Simulation summary

S substituting for Ni at the coincidence interface of NiAl(110) with bcc Ta(110), most stable site, one solute atom per 0.70 nm², matched at 2:3 surface cells, rotated by 0°, Ta strained by 0.1% and 0.1% by DFT (r2SCAN) (remark: an idealized interface, with no sites tried inside the Ta) => distance from the S solute to the nearest Ni atom 2.16 Å, distance from the S solute to the nearest Ta atom 2.37 Å, distance from the S solute to the nearest Al atom 2.40 Å, Bader charge of the S solute -1.73 e, Voronoi cell volume of the S solute 13.9 Å³